Computed values

We ran PBEsol on HSE06 geometries on the vacancy–N complex (v_Al–N_O) in theta-aluminium oxide (charge -3, spin 1/2, on the Al site with 4 O at a mean 1.77 Å and the O site with 3 Al at a mean 1.83 Å, about Cs symmetry, nucleus: Al with 4 O at 1.76 to 1.83 Å, 2.47 Å from the atom with the most spin, mean of 2 alike) (remark: the isotropic part lacks core polarization) and found that its ²⁷Al Fermi contact coupling A_iso is -6.16 MHz and its ²⁷Al dipolar hyperfine coupling b (A∥ = a_iso + 2b) is 0.61 MHz.
When gaseous SbBr3 (name: antimony tribromide) is calculated with binary-encounter-Bethe (BEB) theory on Hartree-Fock orbitals with an ωB97M-V threshold (remark: this method missed its lab check), the maximum total electron-impact ionization cross section is 15.7 Å².
When an O atom (bonded to 1 In and 3 Zn; 3.56 Å from the defect) at an O vacancy (charge +2; the missing O was bonded to 4 Zn; nearest metals Zn at 2.2 Å, Zn at 2.4 Å, Zn at 2.5 Å, Zn at 2.8 Å and Zn at 3.5 Å) in amorphous In-Zn mixed oxide with a molar In-to-Zn ratio of 1:3 is calculated with r2SCAN (remark: not checked against measurements; a learned potential made the glass; without the cell's charged background, about 0.2 eV higher per unit of positive charge; with the core hole its sign may differ), the O 1s binding energy shift in the initial-state approximation, relative to the O mean in the pristine film is 0.00 eV and the O 1s binding energy shift in the initial-state approximation, relative to the same atom without the defect is 0.06 eV.
When the reaction O-GaEt2* + H2O2 → O-GaEt(OEt)* + H2O (oxidant's insertion; following O-H* + GaEt3 → O-GaEt2* + C2H6; the grafted Ga is bonded to one O and one OH of the surface) on α-cristobalite SiO₂(101) with a single-silanol density of 4.9 nm⁻² (cell area 1.63 nm²) is calculated with r²SCAN+rVV10 (remark: not checked against measurements), the binding energy of the reactant to the surface (negative if bound) is -0.79 eV, the reaction energy from separated reactants to separated products is -3.66 eV, the net energy change from isolated reactants to isolated products at the most favorable site examined is -3.89 eV, the reaction energy from isolated reactants to adsorbed products (before desorption) is -3.85 eV and the volatile by-product desorption energy is 0.19 eV.